Compound; Symmetry; Case; Theory; Remark; Result
ZrB₂ (zirconium boride); P6/mmm; vacancy-mediated migration of Pd, substitutional on the Zr site, paired with a Zr vacancy, chemical potentials limited by the elemental phases or spontaneous vacancy formation, competing compounds neglected; PBEsol on r2SCAN geometries; "the same calculation in r2SCAN missed its lab check; may not be converged with the cell's size; diffusion in real samples may be far faster"; "Zr-rich activation energy for diffusion via equilibrium vacancies 10.08 eV; B-rich activation energy for diffusion via equilibrium vacancies 6.84 eV"
TiC (titanium carbide); Fm3̄m; vacancy-mediated migration of Ir, substitutional on the C site, paired with a C vacancy, chemical potentials limited by the elemental phases or spontaneous vacancy formation, competing compounds neglected; PBEsol on r2SCAN geometries; "the same calculation in r2SCAN missed its lab check; diffusion in real samples may be far faster"; "Ti-rich activation energy for diffusion via equilibrium vacancies 1.90 eV; C-rich activation energy for diffusion via equilibrium vacancies 2.57 eV"